Q: What does HSE06 on HSE06+D3(BJ) geometries give for a W atom (bonded to 1 H at 2.05 Å and 5 Se at 2.50 to 2.53 Å; bonded to the added H; 3.1 Å into the monolayer WSe2 from the other interface) at a Se vacancy with added 2 H (charge +2; 1.3 Å into the monolayer WSe2 from the interface) in a stack of amorphous HfO2 on monolayer WSe2 (remark: one small model of the interface)?
A: The IAO partial charge on W in the ground state is 0.37 e.